Simulation summary

compound	system	functional	remark	result
SiH$_{3}$* adlayer on Si–Ti-terminated C54-TiSi$_{2}$(131) (cell axes a < b < c)	1.11 nm² cell	RPBE//rev-vdW-DF2	not checked against measurements	E$_{f}$ per adsorbate at 6.3 nm⁻² (average, referenced to SiH$_{4}$(g) and H$_{2}$(g)) -0.19 eV; E$_{f}$ per adsorbate at 8.1 nm⁻² (average, referenced to SiH$_{4}$(g) and H$_{2}$(g)) 0.19 eV
ruthenium (10$\bar{1}$1) surface with adsorbed CN	0.93 nm² cell	rev-vdW-DF2	-	Ē_f per adsorbate (θ = 1.1 nm⁻², zero of energy: CH$_{4}$(g), NH$_{3}$(g), H$_{2}$(g)) 1.10 eV; Ē_f per adsorbate (θ = 2.2 nm⁻², zero of energy: CH$_{4}$(g), NH$_{3}$(g), H$_{2}$(g)) 1.10 eV; Ē_f per adsorbate (θ = 3.2 nm⁻², zero of energy: CH$_{4}$(g), NH$_{3}$(g), H$_{2}$(g)) 1.15 eV; Ē_f per adsorbate (θ = 4.3 nm⁻², zero of energy: CH$_{4}$(g), NH$_{3}$(g), H$_{2}$(g)) 1.25 eV; Ē_f per adsorbate (θ = 5.4 nm⁻², zero of energy: CH$_{4}$(g), NH$_{3}$(g), H$_{2}$(g)) 1.42 eV; Ē_f per adsorbate (θ = 7.6 nm⁻², zero of energy: CH$_{4}$(g), NH$_{3}$(g), H$_{2}$(g)) 1.68 eV
adsorbed layer of N atoms on Rh(211)	1.07 nm² cell	rev-vdW-DF2	the surface itself rearranges; lies above a mixture of thinner and denser layers in rev-vdW-DF2	average formation energy per adsorbed species at 11.2 per square nanometre, relative to N$_{2}$ in the gas phase 0.17 eV
SiCl* adlayer on hexagonal MoSi$_{2}$(10$\bar{1}$1) (Si termination)	1.07 nm² cell	r²SCAN+rVV10//rev-vdW-DF2	not checked against measurements; at best metastable in rev-vdW-DF2	Ē_f per adsorbate (θ = 11.2 nm⁻², zero of energy: SiH$_{4}$(g), HCl(g), H$_{2}$(g)) -0.84 eV